Within HSE06, MgCd3S2Se2 in R3m is found to have an electron effective mass m* of 0.23 m_0. SrAlSiO4F in C2/c, #15 was studied in GGA-PBEsol, where its electron effective mass m* equals 0.43 m_0. ordered HgS0.75Te0.25 in Pmn21, #31 was studied in HISS, where its electron effective mass m* equals 0.06 m_0. Within r²SCAN, RbCdP in P63/mmc is found to have an electron effective mass m* of 0.08 m_0. Within GGA-PBEsol, ZnGaAsO in Pca21, #29 (remark: doubtful: the gap is so narrow that the bands may be inverted) is found to have an electron effective mass m* of 0.06 m_0. Within LDA, CdIn2SiAs2P2 in Fmm2, #42 is found to have an electron effective mass m* of 0.06 m_0. Within r²SCAN, Mg2Zn4S5Se in P3m1 is found to have an electron effective mass m* of 0.20 m_0. ordered Sc0.5In0.25Al0.25N in P4mm, #99 was studied in r²SCAN, where its electron effective mass m* equals 0.31 m_0. Within LDA, ordered Mg0.25Cd0.5Zn0.25Te in Cm, #8 is found to have an electron effective mass m* of 0.10 m_0. Within HSE06, Ge2BiInTe5 in Cm is found to have an electron effective mass m* of 0.19 m_0. ThSe2Cl2 in C2/m, #12 was studied in N12, where its electron effective mass m* equals 0.49 m_0. LiCaP in P-62m, #189 was studied in TASK, where its electron effective mass m* equals 0.44 m_0. SrPbC4N4S4 in C2, #5 was studied in r²SCAN, where its electron effective mass m* equals 0.88 m_0. Within r2SCAN+D3(BJ), In5As4P in Imm2 is found to have an electron effective mass m* of 0.02 m_0. RbBiTe2 in R-3m, #166 was studied in GGA-PBEsol, where its electron effective mass m* equals 0.14 m_0. CaFe2S4 in I4/m, #87 was studied in GGA-PBEsol, where its electron effective mass m* equals 1.48 m_0.